Relaxed structures from a DFT study of the aqueous cleavage of the Si-O bond of SiF3-OB(OH)2 (a cluster model of borosilicate glass) by acid hydrolysis with H3O⁺; 3 further explicit waters

They can include metastable forms and fragments. Learned potentials proposed many of the starting structures.

The reactants' complex (1 B, 3 F, 11 H, 7 O and 1 Si atoms, charge +1, singlet), relaxed in B3LYP-D4 in a continuum of water:
23
pbc="F F F"
O 1.302 -1.824 -1.548
B 0.9 -0.544 -1.324
O -0.188 -0.003 -1.939
O 1.645 0.229 -0.451
Si 2.555 0.475 0.811
F 3.789 1.375 0.366
F 1.835 1.312 1.947
F 3.203 -0.82 1.451
O -2.542 -1.199 -0.9
O 0.33 -1.102 1.858
O -0.856 2.238 -0.457
O -1.705 0.244 1.035
H 0.736 -2.306 -2.171
H -0.406 0.889 -1.583
H -2.126 -0.345 0.299
H -3.384 -0.922 -1.296
H -1.847 -0.917 -1.53
H 0.303 -2.009 1.51
H 0.378 -1.202 2.823
H -1.548 2.868 -0.715
H -0.115 2.78 -0.14
H -1.359 1.063 0.557
H -0.9 -0.278 1.395

The products' complex (1 B, 3 F, 11 H, 7 O and 1 Si atoms, charge +1, singlet), relaxed in B3LYP-D4 in a continuum of water:
23
pbc="F F F"
O 3.761 -0.729 1.16
B 2.531 -0.57 0.6
O 1.452 -0.291 1.405
O 2.266 -0.671 -0.748
Si -1.791 1.701 0.822
F -1.008 2.033 2.2
F -2.411 3.239 0.72
F -3.266 1.034 0.874
O -1.731 -1.824 -0.872
O 0.015 -0.183 -1.939
O -1.143 -0.024 1.022
O -0.985 1.798 -0.629
H 4.478 -0.924 0.538
H 1.667 -0.233 2.349
H -1.49 -2.748 -0.691
H 3.028 -0.868 -1.316
H -2.624 -1.849 -1.255
H 0.904 -0.393 -1.498
H -0.625 -0.917 -1.674
H -0.153 -0.137 1.137
H -1.452 -0.729 0.386
H -1.076 2.634 -1.115
H -0.346 0.649 -1.474

An intermediate (1 B, 3 F, 11 H, 7 O and 1 Si atoms, charge +1, singlet), relaxed in B3LYP-D4 in a continuum of water:
23
pbc="F F F"
O 0.796 1.632 -1.714
B 0.79 1.947 -0.371
O 1.246 3.155 0.059
O 0.301 0.958 0.437
Si 0.011 0.568 1.994
F -1.485 0.733 2.58
F 1.131 -0.254 2.82
F 0.504 2.026 2.638
O -0.113 -0.809 -2.063
O 1.237 -2.187 -0.294
O -2.314 -0.846 -0.653
O -0.575 -1.132 1.397
H 1.139 2.308 -2.318
H 1.179 3.253 1.024
H 0.244 0.135 -2.038
H -1.019 -0.797 -1.603
H 0.481 -1.364 -1.454
H 2.157 -1.908 -0.152
H 1.271 -3.15 -0.424
H -2.951 -1.55 -0.86
H -1.332 -1.072 0.751
H 0.13 -1.623 0.891
H -2.826 -0.02 -0.648

An intermediate (1 B, 3 F, 11 H, 7 O and 1 Si atoms, charge +1, singlet), relaxed in B3LYP-D4 in a continuum of water:
23
pbc="F F F"
O 1.229 1.365 2.796
B 0.9 1.416 1.476
O 1.763 2.042 0.589
O -0.23 0.899 0.918
Si -1.443 -0.156 1.316
F -0.907 -0.336 2.927
F -2.061 -0.037 -0.272
F -2.858 0.426 1.876
O -0.239 -0.286 -2.221
O 1.699 1.358 -1.876
O -0.147 -2.633 -1.102
O -1.196 -1.802 1.039
H 0.57 0.85 3.297
H 2.586 2.382 0.976
H -0.714 -3.286 -1.555
H -0.986 -0.028 -1.629
H -0.582 -0.248 -3.13
H 1.543 2.146 -2.429
H 0.91 0.706 -2.018
H -0.106 -1.795 -1.679
H -0.615 -2.344 -0.211
H 1.732 1.657 -0.892
H -0.849 -2.295 1.8

An intermediate (1 B, 3 F, 11 H, 7 O and 1 Si atoms, charge +1, singlet), relaxed in B3LYP-D4 in a continuum of water:
23
pbc="F F F"
O 1.354 1.409 -1.822
B 0.613 0.296 -1.605
O 0.844 -0.956 -2.078
O -0.527 0.442 -0.797
Si -1.211 1.971 0.15
F -1.862 3.265 0.952
F -1.25 2.717 -1.279
F -2.459 1.003 0.49
O 0.166 1.898 1.051
O 1.766 -0.212 1.553
O 0.508 -2.295 1.389
O -1.557 -1.873 -0.197
H 2.128 1.276 -2.39
H 1.633 -1.041 -2.633
H 0.254 2.579 1.737
H 1.194 0.576 1.355
H -0.992 -0.436 -0.598
H 1.07 -1.333 1.453
H 2.482 -0.2 0.897
H -0.313 -2.175 0.817
H 0.212 -2.553 2.28
H -1.616 -2.49 -0.946
H -2.436 -1.87 0.219
